Calculated properties

CrWN2 in Cm, -2.25% (001) biaxial strain, out-of-plane dimension fixed by PBEsol+DMFT -> long-time d-shell moment in the paramagnet (maximum over sites) 1.701 μB, maximum short-time (τ = 0) d-shell moment 2.401 μB, m*/m_band 3.594
tricesium hexafluoroscandate in Fm-3m by rSCAN -> volume 22.2 Å³/atom
LaMn2 in Fd-3m, constrained to the LaAl2 lattice by r2SCAN+rVV10 -> electronic density of states near the Fermi level (within about 0.2 eV) 1.323 states/eV per atom, degree of spin polarisation around E_F -39.14 %, max. atomic spin moment m_s 3.878 μB
Ba2ScBiO6 in P4/mmm, P4/mmm configuration, 33% heteroatomic pairs by DFT (LDA) (remark: doubtful: it includes the strain energy of another functional's geometry) -> total-energy difference E − E(ordered Fm-3m) 71.86 meV atom⁻¹
Ti3Pt4Bi4 in I-42m, -1% biaxial strain in the (100) plane by DFT-r2SCAN -> calculated band-gap energy 0.49 eV
AuAgIn2 in P3m1 by r2SCAN+rVV10 (remark: doubtful: it includes the strain energy of another functional's geometry) -> formation energy from the elements 0.01 eV/atom
MgPbMo2O8 in I-4 by DFT-HSE06 -> formation energy from the elements -1.98 eV/atom
Ca2CuGa3Al4 in P-4m2 by DFT-PBEsol -> C33 148.4 GPa, C44 17.73 GPa, Poisson's ratio (Hill) 0.314, speed of sound (longitudinal, polycrystalline) 5.121 km/s, S-wave velocity of the polycrystalline material 2.664 km/s, Debye temperature from elastic constants 333.3 K